[vdW-DF] AuNiSn2 in P-3m1, #164: formation energy = 0.0 eV per atom
[RPBE] monoclinic InGaO3 in C2/m, #12 (remark: doubtful: it includes the strain energy of another functional's geometry): formation energy = -1.6 eV per atom
[DFT (LDA)] Y2ScInN4 in P2/m, #10: formation energy = -1.7 eV per atom
[RPBE] NiPO3 in R3m, #160 (remark: doubtful: it includes the strain energy of another functional's geometry): formation energy = -0.8 eV per atom
[DFT-PBE] AgTaS3 in R3c, #161: formation energy = -0.6 eV per atom
[DFT (LDA)] Al4P2AsSb in Cm: formation energy = -0.4 eV per atom
[LAK] Y2Sc2InN5 in Cm (remark: doubtful: it includes the strain energy of another functional's geometry): formation energy = -1.5 eV per atom
[DFT-PBE] RuPtInSb in Cm, #8: formation energy = -0.2 eV per atom
[r2SCAN+rVV10] In8Te2Se3S3 in P3m1 (remark: doubtful: it includes the strain energy of another functional's geometry): formation energy = -0.6 eV per atom
[DFT-r2SCAN] YLiSi in P-62m, #189 (remark: doubtful: it includes the strain energy of another functional's geometry): formation energy = -0.7 eV per atom
[SevenNet-0 (machine-learned potential)] monoclinic GaAlO3: formation energy = -2.5 eV per atom
[PW91] bismuth scandate (BiScO3) in P4mm, #99 (remark: doubtful: it includes the strain energy of another functional's geometry): formation energy = -2.4 eV per atom
[SevenNet-0 (machine-learned potential)] Nb2GeS in Imm2: formation energy = -0.7 eV per atom
[DFT-PBE] cubic lanthanum gallate: formation energy = -2.6 eV per atom
[rev-vdW-DF2] CdBeH2F2 in Cmmm: formation energy = -1.2 eV per atom
[DFT-PBE] layered perovskite Sr2RuO4 in I4/mmm (remark: doubtful: it includes the strain energy of another functional's geometry): formation energy = -2.1 eV per atom